Within r2SCAN+rVV10, AcCs₂I₆Na (Fm3̄m) is found to have a number of electrons in occupied 5p states per Cs atom of 6.0, a Cs 5p-band center vs. VBM (occupied states) of -7.58 eV, a number of electrons in occupied 6d states per Ac atom of 1.9, a number of electrons in occupied 5f states per Ac atom of 0.5, an Ac 5f-band center vs. VBM (occupied states) of -1.46 eV and a number of electrons in occupied 5p states per I atom of 5.5. GeTiY (I4/mmm) was studied in r2SCAN, where its real part of the dielectric function at 633 nm equals 7.5 and its ε2 at 633 nm equals 19. Cs2Sn2SeS2 (C2/m) was studied in r2SCAN+rVV10, where its energy above the convex hull equals 59 meV/atom, its cohesive energy Ec equals 3.41 eV atom⁻¹, its crystal density equals 4.65 g/cm3 and its formation energy with SOC equals -0.930 eV atom⁻¹. Al₉BaIr₂ (P6/mmm) was studied in r2SCAN, where its ε2^inter(0.5 eV) equals 4.1, its ε2^inter(0.75 eV) equals 4.8, its ε2^inter(1 eV) equals 12, its ε2^inter(1.25 eV) equals 16, its ε2^inter(1.5 eV) equals 17 and its ε2^inter(2 eV) equals 31. PtTe₃Y₄ (Cmmm) was studied in r2SCAN+rVV10, where its number of electrons in occupied 4d states per Y atom equals 2.1, its centre of gravity of the occupied Y 4d states with respect to the Fermi energy equals -2.89 eV, its number of electrons in occupied 5d states per Pt atom equals 8.9, its centre of gravity of the occupied Pt 5d states with respect to the Fermi energy equals -3.65 eV, its number of electrons in occupied 5s states per Te atom equals 1.6 and its centre of gravity of the occupied Te 5s states with respect to the Fermi energy equals -12.37 eV. C18H10CrN2O6 (P-1) was studied in r2SCAN+rVV10, where its heat of formation equals -0.22 eV atom⁻¹. Cu₂In₃Mg₄ (C2/m) was studied in r2SCAN, where its bare intraband plasma frequency ħω_p equals 6.32 eV, its unscreened plasma energy (minimum over polarisation directions) equals 5.42 eV, its lowest plasmon energy equals 11.80 eV, its Q_LSP (−ε′/ε″) at 633 nm equals 0.60, its solar absorptance at zero transmittance equals 24 % and its T_vis of a 10 nm film equals 14 %. KPuSe₃Zn (Cmcm) was studied in r2SCAN+rVV10, where its number of electrons in occupied 3p states per K atom equals 6.0, its K 3p-band center vs. VBM (occupied states) equals -14.26 eV, its number of electrons in occupied 3d states per Zn atom equals 10, its Zn 3d-band center vs. VBM (occupied states) equals -7.44 eV, its number of electrons in occupied 6d states per Pu atom equals 2.1 and its number of electrons in occupied 5f states per Pu atom equals 5.4.